First-principles data

neutral He atom interacting with a neutral Cd atom in vacuum, most stable electronic state found, E = 0 for the dissociated atoms | scalar-relativistic Hartree-Fock (remark: not checked against measurements) | interaction potential at an internuclear distance of 0.7 Å: 79.43 eV | interaction potential at an internuclear distance of 0.8 Å: 51.70 eV | interaction potential at an internuclear distance of 0.9 Å: 34.30 eV | interaction potential at an internuclear distance of 1 Å: 22.82 eV | interaction potential at an internuclear distance of 1.1 Å: 15.33 eV | interaction potential at an internuclear distance of 1.2 Å: 10.46 eV
gaseous BMe2(OCH2CF3), name: dimethyl(2,2,2-trifluoroethoxy)borane | ωB97M-V//ωB97X-D3(BJ) (remark: not checked against measurements) | vertical ionization potential: 10.84 eV | adiabatic ionisation potential (AIP): 9.92 eV
reaction Si2H6* → SiH3SiH2* + H* on Si-terminated CoSi2(111) precovered with 5.4 SiCl per nm², lateral cell area: 1.12 nm² | optB88-vdW//rev-vdW-DF2 (remark: not checked against measurements) | surface reaction energy ΔE, each adsorbate in its own cell: -0.41 eV
cation-anion co-doped m-Hf₀.₅Zr₀.₅O₂ (P21/c), Al on 3.12% of cation sites, F on 1.56% of anion sites, zero stress, one Zr₁₆Hf₁₅AlO₆₃F special quasirandom structure (SQS) | r2SCAN+rVV10 | mean Z* of Al: 3.41 e | mean Z* of Hf: 5.15 e | mean Z* of Zr: 5.23 e | mean Z* of O: -2.59 e | mean Z* of F: -1.49 e
β-Si₃N₄(0001) surface with 6.0 NH₂ and 6.0 NH groups per nm², Hf atom (in C12H27HfO3; bonded to 3 O, and to 2 N of the surface) of the adsorbed product of the step N-H* + Hf(OtBu)4 → N-Hf(OtBu)3* + tBuOH, areal coverage of 0.67 per square nanometer | PBEsol ΔSCF on r2SCAN+rVV10 geometries (remark: not checked against measurements; the product may have lower forms; less sure for a transition metal in a compound) | core-level Hf 4f7/2 binding-energy shift (relative to Hf bonded to 4 O in gaseous Hf(OtBu)4): -1.08 eV
monoclinic IGZO (P2/m), vacancy–H complex (Va_Zn–Hᵢ), Ga and Zn ordered in rows, charge -1, Cs symmetry, local vibrational mode: the 3rd highest of 3, a bend or wag of H across its bond to O | PBEsol at r2SCAN's lattice | harmonic frequency: 720 cm⁻¹
monoclinic HfO₂(-111) hydroxylated to 2.3 bridged and 2.3 terminal OH groups/nm², surface Hf atom (bonded to 6 O, and to N of the adsorbate; 1.8 Å below the adsorbate-free surface's top heavy atom; one of 2 alike) beside the adsorbed product of the step O-Hf(NMe2)3* + H2O → O-Hf(NMe2)2(OH)* + HNMe2 (earlier: Hf(NMe2)4 binds at O-H and loses NMe2 as HNMe2), areal coverage of 0.76 per square nanometer | r2SCAN ΔSCF on r2SCAN+rVV10 geometries (remark: its lab check passed, but had no case like this; the product may have lower forms; less sure for a transition metal in a compound) | binding energy offset of the hafnium 4f7/2 photoemission peak from the substrate's own peak: 0.01 eV | initial-state part of BE(Hf 4f7/2) − BE(substrate Hf 4f7/2): 0.02 eV | relaxation contribution to the Hf 4f7/2 chemical shift with respect to the substrate peak: -0.01 eV
Ru(0001) with 4.0 F per nm² on its terrace, etch step *RuO + *F → RuOF(g) (the Ru is an adatom, and takes F from the terrace), 1.01 nm² cell | RPBE//r2SCAN+rVV10 (remark: not checked against measurements; a higher saddle may lie on the way; a structure isn't fully relaxed; its electronic state is in doubt) | E_act: 0.61 eV | reverse barrier from the adsorbed products: 0.56 eV
F-exchanged Si(111):H (one H per top Si atom) with 7.8 H per nm² converted to F, removal of one surface atom as SiF4(g), A = 1.15 nm² per surface cell | HSE06//r2SCAN+rVV10 (remark: not checked against measurements; an upper bound) | lowest removal energy found among the sites, with any ligands supplied by the surface: 4.84 eV
In-Ga-Zn oxide (amorphous, 4:2:3 metal atomic ratio), O atom (bonded to 1 In and 2 Zn; to 2 In and 2 Zn without the defect; 2.71 Å from the defect) at an O vacancy holding one H (charge -1; as H on metal; the missing O was bonded to 3 In and 1 Zn; nearest metals In at 1.9 Å, In at 2.2 Å, In at 2.2 Å, In at 2.4 Å and Zn at 2.9 Å) | DFT (r2SCAN) (remark: not checked against measurements; a learned potential made the glass; it may ionize in a larger cell; metals trap two of the electrons, and in HSE06 such forms are almost never as stable as charge +1; without the cell's charged background, about 0.2 eV higher per unit of positive charge; with the core hole its sign may differ) | initial-state contribution to the O 1s binding energy shift from the average over O atoms in the defect-free film: -0.84 eV | ΔE_B(O 1s, initial state) with respect to the same site in the defect-free cell: -0.31 eV
monoclinic (P21/c) ZrO2 with Ge on 12.5% of the cation sites, with the dopants filling adjacent cation planes in turn, normal to the polar phase's a axis, stress-free, Zr28Ge4O64 cell | DFT (LDA) (remark: not checked against measurements) | energy relative to the polar orthorhombic Pca2_1 phase: -22.1 meV per formula unit
amorphous Ta2O5, reaction Ta-O + H2 → Ta-H + H-O of one molecule with one Ta-O bond, at one 1.92 Å bond picked for a low transition state, with the attacked Ta bonded to 5 O, and the leaving O to 2 Ta at an angle of 132° to the bond | rev-vdW-DF2 on r2SCAN+rVV10 geometries (remark: the same calculation in r2SCAN+rVV10 missed its lab check on reaction energies; a learned potential made the glass; the search is unsure in glasses with a metal; reducing the cations instead may be far more favourable; the attacked bond doesn't fully break) | ΔE_r with respect to the isolated gas molecule and the empty glass host (exothermic if < 0): 0.65 eV
N₂ molecule at an interstitial site in amorphous InGaZnO with an In:Ga:Zn ratio of 4:1:1, site next to a void, relaxing at q = 0 to an N₂ molecule with no N–metal bonds, Fermi level at the CBM, referenced to gas-phase N₂ | HISS (remark: a learned potential made the glass; not checked against measurements; without dispersion; one site in one model) | defect formation energy, q = 0: 1.70 eV
gas-phase dissociative ionization e⁻ + AlMe(OEt) → AlMe + OEt⁺ (rearranged) + 2 e⁻ | CCSD(T)//ωB97X-D3(BJ) (remark: not checked against measurements) | E_th (thermochemical, 0 K): 9.68 eV
Pt(CH2) adsorbed on Pt(111) | r2SCAN+rVV10//rev-vdW-DF2 (remark: the same calculation in rev-vdW-DF2 missed its lab check) | energy of formation from Pt(s), CH₄(g) and H₂(g): 1.56 eV
4H-silicon carbide, substitutional Co impurity at the Si site, Si_h site, net magnetic moment 4 μB when the charge is -1 and 3 μB when it is -2 | DD-r2SCAN (remark: the spin is unsure; such values missed their lab check) | lattice relaxation energy in charge state -1, starting from the relaxed structure of charge state -2: 0.26 eV | Huang–Rhys factor S for relaxation in charge state -1 from the geometry of charge state -2: 3.0 | accepting-mode phonon energy ħΩ for charge state -1, along the -1/-2 configuration coordinate: 77 meV | lattice relaxation energy in charge state -2, starting from the relaxed structure of charge state -1: 0.26 eV | Huang–Rhys factor S for relaxation in charge state -2 from the geometry of charge state -1: 3.0 | accepting-mode phonon energy ħΩ for charge state -2, along the -1/-2 configuration coordinate: 78 meV
neutral Se atom interacting with a neutral Ba atom in vacuum, different orbitals for different spins, lowest state found | scalar-relativistic r2SCAN | 2M_S at R = 1.3 Å: 2 | 2M_S at R = 1.4 Å: 2 | 2M_S at R = 1.5 Å: 0.00 | 2M_S at R = 1.8 Å: 0.00 | 2M_S at R = 2 Å: 0.00 | 2M_S at R = 2.2 Å: 0.00
Rh(111) (clean surface), O atom (bonded to C, and to Rh of the surface) of intact adsorbed HCOOH, areal coverage of 1.01 per square nanometer | RPBE ΔSCF on r2SCAN+rVV10 geometries (remark: at best metastable, as a reacted form is lower) | O 1s binding energy (referenced to the Fermi level, calibrated to one measured line): 532.15 eV
gas-phase reaction Co(MeCp)(CO)2 + H2 → CoH(CO)2 + MeCpH | CCSD(T)//PBE0-D3(BJ) (remark: not checked against measurements; the saddle lies below the separated products; a large T1 diagnostic; the products need a change of spin; oxidative addition wasn't searched) | ΔH‡ (298 K), one step, relative to separated reactants: 193.0 kJ mol⁻¹
(Mg, Ta)-codoped w-AlN with Mg on 25% and Ta on 12.5% of cation sites, film orientation (0001), +1% biaxial strain, single quasi-random Al₃₀Mg₁₂Ta₆N₄₈ supercell, mono-domain | DFT (LDA) (remark: not checked against measurements) | stress-form piezoelectric constant (e33): 2.71 C/m² | stress-form piezoelectric constant (e31): -0.59 C/m² | stress-form piezoelectric constant (e15): -0.24 C/m² | effective e31 of a clamped film: -2.34 C/m²
monoclinic tungsten diarsenide (C2/m), r2SCAN-relaxed structure, b < c < a | LAK | ⟨v_F⟩: 4.55 ×10⁵ m/s
bulk crystalline HfF₄ (C2/c), etch reaction HfF4(s) + 2 Hhfac(g) → HfF2(hfac)2(g) + 2 HF(g) | rev-vdW-DF2//r2SCAN+rVV10 (remark: only r2SCAN+rVV10 has a lab check's verdict) | net reaction energy per atom removed: 1.68 eV
isolated copper adatom on an unsupported phosphorene monolayer | rev-vdW-DF2 (remark: not checked against measurements) | binding energy of the free neutral atom to the sheet (positive if bound): 2.29 eV
rocksalt-structured AlN with substitutional Hf (6.25% of cation sites) and charge-compensating cation vacancies (2.08% of cation sites), zero stress, one Al₄₄Hf₃N₄₈ special quasirandom structure (SQS) | DFT-PBEsol (remark: the same calculation in r2SCAN+rVV10 missed its lab check) | total energy relative to the wurtzite structure: 151.2 meV per formula unit